formula, space group, case, theory, remark, result
MoS2Se2W, Cm, -, DFT-LDA, -, hole mass (harmonic mean over directions) 0.796 m_e
CaO6PbTi2, P4/mmm, -, GGA-PBE, doubtful, hole mass (harmonic mean over directions) 1.441 m_e
In3Al3P4As2, Cm, -, PBEsol+D3, -, hole mass (harmonic mean over directions) 0.257 m_e
BaI2PSc, P-6m2, at 6 GPa, r2SCAN+rVV10, -, hole mass (harmonic mean over directions) 0.238 m_e
pyrochlore Lu2O7Zr2, -, -, GGA-PBEsol, -, hole mass (harmonic mean over directions) 1.220 m_e; shear modulus (Hill average) 92.00 GPa; Young's modulus (Hill average) 235.6 GPa; elastic constant C11 321.5 GPa; elastic constant C12 107.1 GPa
FH2La, P6/mmm, -, r2SCAN meta-GGA, doubtful, hole mass (harmonic mean over directions) 0.383 m_e
CdMg3O6Zn2, Cm, -, GGA-PBEsol, doubtful: the differences between the cells may be largely numerical noise or rounding, hole mass (harmonic mean over directions) 0.943 m_e
AlGa2N3, P-6m2, -, PBE+D3(BJ), -, hole mass (harmonic mean over directions) 1.750 m_e
Zr3TiO8, Amm2, -, r2SCAN meta-GGA, doubtful, hole mass (harmonic mean over directions) 1.736 m_e
HfSe4Sn, P-3m1, -, PBE+D3(BJ), doubtful: the gap is so narrow that the bands may be inverted, hole mass (harmonic mean over directions) 0.510 m_e
Al3As2Sb, P3m1, biaxially strained by -1.5% in the (0001) plane, GLLB-SC, -, hole mass (harmonic mean over directions) 0.267 m_e
HfNiO3, R3c, keeping the NiTiO3 lattice, r2SCAN meta-GGA, doubtful, hole mass (harmonic mean over directions) 5.299 m_e
CdS2SeZn2, P3m1, -, GGA-PBE, -, hole mass (harmonic mean over directions) 0.344 m_e
AlLa2O6Sc, P4/mmm, at 8 GPa, mBJ, -, hole mass (harmonic mean over directions) 0.842 m_e
InB7N8, Cmm2, at 8 GPa, DFT-LDA, doubtful, hole mass (harmonic mean over directions) 0.705 m_e
B3InN4, Imm2, -, r2SCAN+D3(BJ), doubtful: the gap is so narrow that the bands may be inverted, hole mass (harmonic mean over directions) 0.556 m_e
C2GeSn, Cm, biaxially strained by +0.5% in the (001) plane, rev-vdW-DF2, -, hole mass (harmonic mean over directions) 0.389 m_e
Cd3SSeTe, Imm2, on the lattice of Hg3SSeTe, r2SCAN meta-GGA, -, hole mass (harmonic mean over directions) 0.242 m_e
Sc2Ge2Te5, P-3m1, +3% biaxial strain in the (0001) plane, DFT-LDA, -, hole mass (harmonic mean over directions) 0.385 m_e
B2NP, -, "free-standing 2D crystal, uniaxial strain ε_xx = -1.6%, x ∥ shortest lattice vector", GFN1-xTB (tight binding), -, "hole mass (harmonic mean over directions) 0.338 m_e; energy relative to the unstrained cell 4.900 meV/atom; uniaxial stress, positive in tension -2.729 N/m"
Al3GaS6, R3, -, r2SCAN meta-GGA, -, hole mass (harmonic mean over directions) 0.686 m_e
GeN4SiZn2, P2_1, +2.25% [001]/[010] shear strain, GGA-PBE, doubtful, hole mass (harmonic mean over directions) 0.814 m_e
Hf2O9SnSr3, P4/mmm, +1.8% [110]/[001] shear strain, r2SCAN meta-GGA, -, hole mass (harmonic mean over directions) 1.366 m_e
MoSe3TeW, P3m1, [0001] axis strained uniaxially by -2.4%, PBE+D3(BJ), -, "hole mass (harmonic mean over directions) 0.886 m_e; energy relative to the unstrained cell 3.043 meV/atom; uniaxial stress, positive in tension -1.966 GPa"
Ge5Si4Sn, I-4m2, -, r2SCAN+SOC, -, hole mass (harmonic mean over directions) 0.115 m_e
C2N4OY2, C2/c, -, mBJ, doubtful, hole mass (harmonic mean over directions) 1.748 m_e
Ge2N4Si, P2_1/m, +2.25% [001]/[010] shear strain, PBE+D3, -, hole mass (harmonic mean over directions) 1.317 m_e
NbRb3Te4, I-42m, -, GGA-PBE, doubtful, hole mass (harmonic mean over directions) 2.612 m_e
Al3AsBiP, Imm2, -, DFT-LDA, doubtful, hole mass (harmonic mean over directions) 0.188 m_e
Mg3ZnTe4, P-43m, -, TPSS, -, hole mass (harmonic mean over directions) 0.374 m_e
HNaNb2O6, R3, -, GGA-PBEsol, -, hole mass (harmonic mean over directions) 2.605 m_e
lutetium tantalate, P-4m2, -, r2SCAN meta-GGA, -, hole mass (harmonic mean over directions) 1.404 m_e